With r²SCAN with HSE06 band edges, we obtain for Co on Sn's site in rutile SnO2 (P42/mnm) (remark: a further charge may be stable; this method missed its lab check) a max. stable charge state q of 1 e and a lowest value of q among the stable charge states of -1 e.